DFT results

MnV4O8(AsO4)3(001) (P-4)
functional: HSE06, as a correction to r2SCAN+rVV10
E_vac − E_VBM (HSE06): 9.09 eV
HSE06 electron affinity of the most stable surface: 6.36 eV

zinc orthogermanate(001) (P4122)
functional: HSE06, as a correction to r2SCAN+rVV10
E_vac − E_VBM (HSE06): 7.27 eV
HSE06 electron affinity of the most stable surface: 3.47 eV

CsPrTe2(10-14) (R-3m), against: GaAs
functional: HSE06, as a correction to r2SCAN+rVV10
remark: 4f levels left out
E_vac − E_VBM (HSE06): 4.75 eV
E_vac − EC (HSE06): 2.84 eV

K2AgNbS4 (Fddd), (001) surface, against: InP
functional: HSE06, as a correction to r2SCAN+rVV10
remark: about 0.7 eV less on a face of like energy
E_vac − E_VBM (HSE06): 5.50 eV
E_vac − EC (HSE06): 2.43 eV

Li2CdGeSe2S2(010) (Pmn21), against: water
functional: HSE06, as a correction to r2SCAN+rVV10
E_vac − E_VBM (HSE06): 6.46 eV
E_vac − EC (HSE06): 3.31 eV

ordered Mg0.8Cd0.2Te(001) (I-4m2), against: water
functional: HSE06, as a correction to r2SCAN+rVV10
E_vac − E_VBM (HSE06): 5.95 eV
E_vac − EC (HSE06): 2.93 eV

LiMg10O9(OH)F2(0001) (R-3m), against: CdTe
functional: HSE06, as a correction to r2SCAN+rVV10
E_vac − E_VBM (HSE06): 9.20 eV
E_vac − EC (HSE06): 2.79 eV

WO2(SO4) (P21/c), (100) surface
functional: HSE06, as a correction to r2SCAN+rVV10
E_vac − E_VBM (HSE06): 10.51 eV
HSE06 electron affinity of the most stable surface: 6.68 eV

Pt4Br7F9(100) (P1)
functional: HSE06, as a correction to r2SCAN+rVV10
remark: from the mean of two unlike faces
E_vac − E_VBM (HSE06): 8.70 eV
E_vac − EC (HSE06): 5.99 eV

K3Al2SbTe3(100) (C2), atoms: as cut
functional: HSE06, as a correction to r2SCAN+rVV10
E_vac − E_VBM (HSE06): 2.41 eV
E_vac − EC (HSE06): 0.14 eV

Ba3SrBi2RhIrO10(001) (C2)
functional: HSE06, as a correction to r2SCAN
remark: from the mean of two faces 0.4 eV apart
E_vac − E_VBM (HSE06): 3.01 eV
E_vac − EC (HSE06): 1.64 eV

manganese(IV) oxide(301) (Pnma)
functional: HSE06, as a correction to r2SCAN+rVV10
E_vac − E_VBM (HSE06): 8.94 eV
HSE06 electron affinity of the most stable surface: 6.53 eV
measured: MnO2 (β, P42/mnm): electron affinity = 5.29 eV (pyrolytic, n-type, high vacuum after heat treatment)